Simulation summary

Crystal; Space group; Functional; Energy of formation [eV/atom]
BiScS3; R-3; HSE06+D3; -1.26